Si: the Si(001) surface with 3 Cl, 1 P and 1 Si added, structure c62853; PBEsol; energy relative to the starting structure: 0.54 eV